{"formula": "a-SiO₂ terminated by OH at an areal density of 4.1 nm⁻²", "case": "band of the antisymmetric Si-O stretch of O bonded to two Si (one mode per cell) at the reacting site after the step O-H* + SiMe3(OEt) → O-SiMe2(OEt)* + CH4, cell area 1.5 nm²", "xc": "DFT-PBEsol", "remark": "such values missed their lab check in r2SCAN+rVV10; one small patch, and a learned potential made the glass; the product may have lower forms", "harm. freq. [cm⁻¹]": 1087}